Tl2HgF6 in R-3m / r²SCAN / net magnetization: 0.00 Bohr magnetons per atom
GaSCl in Pmn21 / GGA-PBE / net magnetization: 0.00 Bohr magnetons per atom